Q: What does r²SCAN+rVV10 give for an isolated slab with 8 metal-atom layers built from bulk antipolar Pbca HfO2 in the (011) orientation (clean slab, indexed to a 10.0 × 5.2 × 5.0 Å bulk cell) (remark: not checked against measurements; the k-mesh can miss a band edge)?
A: The electron affinity from the bulk CBM, averaged over both surfaces is 2.19 eV.

Q: What does r²SCAN+rVV10 give for a free-standing (111) film of 5 cation layers cut from polar orthorhombic (Pca21) Hf0.5Zr0.5O2 (polar axis c, Hf and Zr in alternate planes, with 4 × (O replaced by 2 F) on each face per 45 Å² cell) (remark: not checked against measurements; the k-mesh can miss a band edge)?
A: The E_vac − E_CBM(bulk) at the positive polar face is 4.11 eV and the electron affinity of the P− face measured from the bulk EC is 4.80 eV.